First-principles data

formula & symmetry & system & method & remark & result \\
\hline
orthorhombic barium zincate (100) surface & Pna2_1 & 6.3 Å film & SevenNet-l3i5 (machine-learned potential) & - & surface energy 0.3 J/m² \\
silicon phosphide & - & neutral point defect P(Si) in a sheet, 64-atom cell, P-rich & r2SCAN meta-GGA & - & defect formation energy 1.2 eV \\
trigonal MnCoGe & P31m & - & PBEsol+DMFT & - & largest lasting moment of a d shell in the paramagnet 3.029 μB; largest instantaneous moment of a d shell 3.286 μB \\
monoclinic NbPt7 & C2/m & neutral point defect Nb(Pt) (next to 2 Nb and 10 Pt), 32-atom cell & r2SCAN+SOC & - & density of states within about 0.4 eV of the Fermi level 0.712 states/eV per atom \\
monoclinic YSc3Al4N8 & Cm & neutral point defect V(Al) (site 4 of 4), 48-atom cell & HSE06 hybrid DFT & doubtful & net spin moment of the cell 0.249 μB; largest spin moment on one atom 0.467 μB \\
monoclinic AsSe2 & C2/m & - & rVV10 & - & hole mass (harmonic mean over directions) 0.381 m_e \\
hexagonal lithium potassium sulfate & - & point defect N(O) (2-fold site), 1 in 24 & SevenNet-0 (machine-learned potential) & - & substitution energy 4.5 eV \\
tetragonal Na4UO5 (001) surface & I4/m & 4.6 Å film & r2SCAN+rVV10 & - & ionization potential 4.5 eV \\